First-principles data

SiBiSe3 [P-31m] was studied in PET-OMAD-S+D3(BJ) (machine-learned potential) (remark: without LO-TO splitting), where its highest-frequency Γ mode without LO–TO splitting equals 528 1/cm.
Within r2SCAN meta-GGA, CuNb₂Sb₃ [P4̄m2] (remark: without LO-TO splitting) is found to have a highest-frequency Γ mode without LO–TO splitting of 223 1/cm.
Within HSE06 hybrid DFT, LiMoOsGa [F-43m] (on the lattice of LiMoOsAl) (remark: without LO-TO splitting) is found to have a highest-frequency Γ mode without LO–TO splitting of 457 1/cm.
Within HSE06 hybrid DFT, CGe₂Si₂Sn [I4̄m2] (remark: without LO-TO splitting) is found to have a highest-frequency Γ mode without LO–TO splitting of 560 1/cm.
AlAs₅B₂Ga₂ [R3m] was studied in r2SCAN meta-GGA (remark: without LO-TO splitting), where its highest-frequency Γ mode without LO–TO splitting equals 660 1/cm.
Within PET-OMat-S (machine-learned potential), MnP-type PdSi [Pnma] (-2.4% uniaxial strain along [001]) (remark: without LO-TO splitting) is found to have a highest-frequency Γ mode without LO–TO splitting of 371 1/cm.
Within PET-OMat-S (machine-learned potential), AsGaN₂Sb₂ [P3m1] (remark: without LO-TO splitting) is found to have a highest-frequency Γ mode without LO–TO splitting of 479 1/cm.
Within MACE-MPA-0 (machine-learned potential), gadolinium disilicate [C2/m] (+1.5% (100) biaxial strain, out-of-plane dimension fixed) (remark: without LO-TO splitting) is found to have a highest-frequency Γ mode without LO–TO splitting of 1007 1/cm.
TlNO3 [R3m] was studied in MACE-MPA-0 (machine-learned potential) (remark: doubtful: it relaxed to a cell whose proportions differ from the given one's by over 8%; without LO-TO splitting), where its highest-frequency Γ mode without LO–TO splitting equals 1290 1/cm.
Cs₂F₅MoO [I4mm] was studied in HSE06 hybrid DFT (remark: without LO-TO splitting), where its highest-frequency Γ mode without LO–TO splitting equals 990 1/cm.
As₃Ba₃In₂P [C2] (at p = 2 GPa) was studied in PET-OMat-S (machine-learned potential) (remark: without LO-TO splitting), where its highest-frequency Γ mode without LO–TO splitting equals 294 1/cm.
Within r2SCAN+rVV10, lead monoxide [P6₃mc] (remark: without LO-TO splitting) is found to have a highest-frequency Γ mode without LO–TO splitting of 505 1/cm.